Simulation summary

We ran derived from diffusion Monte Carlo on cohesion (with LDA's fixed nodes) and from the RPA on formation and cohesion (on r2SCAN's orbitals) on Mg2BaP2 (P-3m1, trigonal) and found that its cohesive-energy deficit in the random-phase approximation (RPA) is 0.06 eV atom⁻¹.
When GaGeAs (Imm2) is calculated with AFQMC on cohesion (with the RPA's size correction), the cohesive energy from auxiliary-field quantum Monte Carlo is 3.54 eV atom⁻¹ and the relative correlation contribution to the cohesive energy is 49 %.
We ran r2SCAN+rVV10 on PdK2F5 (P4/mmm, tetragonal) and found that its energy of the lowest non-ferromagnetic order relative to the ferromagnetic state is -39 meV per magnetic atom.
When LiSiBO4 (I-4, tetragonal) is calculated with diffusion Monte Carlo on cohesion (with LDA's fixed nodes, against r2SCAN), the DMC correction to E_coh is -0.01 eV atom⁻¹.
We ran r²SCAN on the (001) facet of HgAg2GeSe4 (I-42m, tetragonal) and found that its E_vac − E_VBM is 5.22 eV.
We ran r2SCAN+rVV10 on Bi2Ba4O (I4/mmm, tetragonal) and found that its total magnetic moment per atom is 0.00 μ_B/atom.
We ran r²SCAN on MoBiO4 (Pna21, orthorhombic) (remark: the magnetic order is undecided) and found that its total magnetic moment per atom is 0.15 μ_B/atom.
When the (310) surface of Ta4NiGa (P4/mcc) (no spin) is calculated with r²SCAN, the surface formation energy is 3.00 J/m².
We ran r²SCAN on the (21-32) facet of AlMg2Sm3 (P-3m1, trigonal) and found that its E_vac − EF is 3.18 eV.
When RbSbF6 (R-3) is calculated with HSE06, the calculated minimum direct band gap is 7.77 eV.
When BiCa2F (Cmcm, orthorhombic) is calculated with r2SCAN+rVV10, the calculated density is 5.16 g/cm^3, the energy above the lowest-energy combination of other phases is 8 meV/atom and the energy of cohesion is 4.24 eV atom⁻¹.
When Al5Mn6Ti (Immm, orthorhombic) is calculated with r2SCAN+DMFT at 600 K with a fixed double counting, paramagnetic, the energy gap from paramagnetic DMFT is 0.0 eV, the largest equal-time local moment along one axis in DMFT is 2.72 μB and the largest long-lived local moment of the paramagnet along a single axis from dynamical mean-field theory is 2.17 μB.